{"compound": "Sc2Ge5", "space_group": "Imma, #74", "method": "r²SCAN", "ρ [g cm⁻³]": 5.18, "cohesive energy [eV/atom]": 4.34, "DOS at EF [per eV per atom]": 0.32}